Computed values

- tetragonal Cu₂NF (P4̄m2, #115), at a pressure of 10 GPa: PBE+D3(BJ) DOS near EF (about ±0.2 eV) 0.298 states/eV per atom, Fermi velocity averaged over the Fermi surface 3.717 10⁵ m/s
- α-Fe, -3.6% uniaxial strain parallel to [001]: EAM (force field) energy difference ΔE with respect to the unstrained lattice 6.050 meV atom⁻¹, uniaxial stress (+ tensile, − compressive) -4.305 GPa
- monoclinic InGa₂AlP₄ (Cm, #8): GGA-PBEsol minimum distance from Al to its nearest neighbors 2.340 Å, distance from Al to its farthest first-shell neighbor 2.411 Å
- rhombohedral PbZnS₂ (R3̄m, #166): SevenNet-l3i5 (machine-learned potential) (remark: without LO-TO splitting) highest Γ-point phonon frequency 251 1/cm
- TaSe₂, sheet: GGA-PBEsol average distance from each atom to its closest neighbor 2.587 Å, thickness between the outermost atoms 3.339 Å, unit-cell edge length a 3.423 Å, average distance from the Ta site to its 6 nearest neighbors 2.587 Å
- orthorhombic KInOSe (Pmm2, #25), +2.4% uniaxial strain parallel to [100]: PBE+D3 DOS near EF (about ±0.2 eV) 0.112 states/eV per atom
- orthorhombic SiGe (Imm2, #44): DFT-LDA volume per atom 21.1 A^3/atom
- tetragonal SrBaNb₂O₆ (P4/mmm, #123): RPBE computed band gap 0.00 eV
- orthorhombic Fe₃Co₆InAl₂ (Immm, #71): MACE-MPA-0 (machine-learned potential) (remark: without LO-TO splitting) highest Γ-point phonon frequency 336 1/cm
- orthorhombic Ag₅CdSn₂ (Pmm2, #25): optB88-vdW (remark: doubtful: it includes the strain energy of another functional's geometry) ΔEf 0.03 eV per atom
- monoclinic B₆N₅P (Cm, #8): r²SCAN unit-cell edge length a 9.991 Å, length of lattice vector b 2.656 Å, length of lattice vector c 6.421 Å, theoretical density 3.367 g/cc, average distance from each atom to its closest neighbor 1.598 Å, β (conventional cell) 106.2 °
- monoclinic Ag₂In₂SeTe₃ (Pm, #6), Pm-type order, 58% pairs of dissimilar atoms: PET-MAD-S 1.6 (machine-learned potential) volume per atom 32.5 A^3/atom